At the r2SCAN+rVV10 level, the etch step (*N)2Si(OH)2 + H2O(g) → (*N)Si(OH)3 + *NH (H2O breaking the Si-N back bond; once the site has reacted with 1 H2O) on Si₃N₄ (amorphous, surface NH₂: 4.3 nm⁻², surface NH: 4.3 nm⁻²) (at the Si that starts bonded to O at 1.65, O at 1.66, N at 1.74 and N at 1.74 Å, whose 1.74 Å bond breaks, 1.16 nm² cell) (remark: its edge-sharing tetrahedra may be unusually reactive; one patch of a glass that a learned potential made; one site of one small amorphous model; the surface is metastable, as it has a lower form) shows a length of the new Si-O bond in the product of 1.69 Å and a length of the new N-H bond in the product of 1.02 Å.